Computed values

1. ordered Sc0.25In0.25Al0.5N (R3m, No. 160), +0.5% equibiaxial strain in (0001): DFT (PBEsol) atomic volume 10.2 Å3/atom
2. Nb2WMoC4 (Cm): HISS+SOC atomic volume 10.7 Å3/atom